Simulation summary

orthorhombic ScTeSe (010) surface [Cmcm], 14.5 Å film
functional: SOGGA
density of states within about 0.2 eV of the Fermi energy: 0.789 states/eV per atom

orthorhombic NiSi<sub>2</sub>P<sub>3</sub> (100) surface [Imm2], 3.5 Å film
functional: DFT (LDA)
remark: doubtful
density of states within about 0.2 eV of the Fermi energy: 0.458 states/eV per atom

hexagonal Sc<sub>2</sub>InSe (11-20) surface [P6<sub>3</sub>/mmc], 5.4 Å film
functional: hybrid DFT (HSE06)
density of states within about 0.2 eV of the Fermi energy: 0.617 states/eV per atom

tetragonal Co<sub>2</sub>Ni<sub>3</sub> (110) surface [I4/mmm], 3.4 Å film
functional: WC
density of states within about 0.2 eV of the Fermi energy: 1.446 states/eV per atom
spin polarization around the Fermi energy: -76.92 %
maximum local spin moment: 1.851 μB

cubic AgAuPdSn (110) surface [F-43m], 9.2 Å film
functional: BEEF-vdW
remark: doubtful
density of states within about 0.2 eV of the Fermi energy: 0.325 states/eV per atom

TaRu2In [Fm-3m]
functional: BEEF-vdW
density of states within about 0.2 eV of the Fermi energy: 0.159 states/eV per atom
average Fermi velocity: 2.621 10⁵ m/s

tetragonal Ti<sub>2</sub>Cr (101) surface [I4/mmm], 14.5 Å film
functional: DFT (LDA)
density of states within about 0.2 eV of the Fermi energy: 1.658 states/eV per atom

cubic ordered RuGe<sub>0.5</sub>Si<sub>0.5</sub> (110) surface [Fm-3m], 8.4 Å film
functional: TM
remark: doubtful
density of states within about 0.2 eV of the Fermi energy: 0.431 states/eV per atom

HfGa2-type TiAl<sub>2</sub> (001) surface, 12.1 Å film
functional: DFT (LDA)
density of states within about 0.2 eV of the Fermi energy: 0.490 states/eV per atom

TiRu<sub>2</sub>Ge, thin (110)-oriented layer, about 8 Å thick
functional: WC
density of states within about 0.2 eV of the Fermi energy: 0.538 states/eV per atom

orthorhombic CoGe (001) surface [Pnma], 9.1 Å film
functional: optB86b-vdW
density of states within about 0.2 eV of the Fermi energy: 0.775 states/eV per atom

tetragonal La<sub>4</sub>YIn<sub>5</sub> (110) surface [P4/mmm], 10.8 Å film
functional: DFT (r2SCAN)
density of states within about 0.2 eV of the Fermi energy: 0.725 states/eV per atom

MoNi5 [P-62m], (10-10) surface, 15.1 Å film
functional: DFT (LDA)
density of states within about 0.2 eV of the Fermi energy: 1.182 states/eV per atom

CaMgAu2 [P4/mmm]
functional: rVV10
density of states within about 0.2 eV of the Fermi energy: 0.428 states/eV per atom
average Fermi velocity: 7.572 10⁵ m/s

tetragonal Ti<sub>5</sub>RhCo<sub>4</sub> (101) surface [P4/mmm], 11.5 Å film
functional: DFT (PBEsol)
remark: doubtful
density of states within about 0.2 eV of the Fermi energy: 1.030 states/eV per atom
maximum local spin moment: 0.684 μB

tetragonal ordered CoGe<sub>0.2</sub>Si<sub>0.8</sub> [P4/m]
functional: DFT (PBEsol)
density of states within about 0.2 eV of the Fermi energy: 0.698 states/eV per atom
arithmetic mean of the Voigt and Reuss shear moduli: 42.48 GPa
Young's modulus (Voigt–Reuss–Hill average): 119.0 GPa
C11: 246.9 GPa
C12: 180.1 GPa
C13: 150.4 GPa

trigonal ordered Ba<sub>0.5</sub>Sr<sub>0.5</sub>PtGa [P-3m1]
functional: DFT (r2SCAN)
density of states within about 0.2 eV of the Fermi energy: 0.529 states/eV per atom

rhombohedral Co<sub>2</sub>Cu<sub>5</sub> (11-20) surface [R-3m], 5.0 Å film
functional: DFT (r2SCAN)
density of states within about 0.2 eV of the Fermi energy: 0.450 states/eV per atom
maximum local spin moment: 2.098 μB

ζ-Fe2N-type CV<sub>2</sub> (001) surface, 10.0 Å film
functional: TASK
density of states within about 0.2 eV of the Fermi energy: 0.385 states/eV per atom

tetragonal ScCo<sub>2</sub>BSi (100) surface [I4mm], 7.2 Å film
functional: DFT (r2SCAN)
density of states within about 0.2 eV of the Fermi energy: 0.601 states/eV per atom

Mo<sub>2</sub>Pd<sub>3</sub>, thin (001)-oriented layer, about 10 Å thick ({100} on the underlying cubic axes), with Pt for the outermost Pd
functional: DFT (LDA)
density of states within about 0.2 eV of the Fermi energy: 1.036 states/eV per atom

trigonal ZrCo<sub>2</sub>P<sub>2</sub> (11-20) surface [P-3m1], 7.3 Å film
functional: DFT (PBEsol)
density of states within about 0.2 eV of the Fermi energy: 0.912 states/eV per atom

tetragonal BaSr<sub>2</sub>Zn (110) surface [P4/mmm], 5.6 Å film
functional: optB88-vdW
remark: doubtful
density of states within about 0.2 eV of the Fermi energy: 0.776 states/eV per atom

rhombohedral WTi<sub>2</sub>VC<sub>4</sub> (11-20) surface [R3m], 6.0 Å film
functional: hybrid DFT (HSE06)
density of states within about 0.2 eV of the Fermi energy: 0.282 states/eV per atom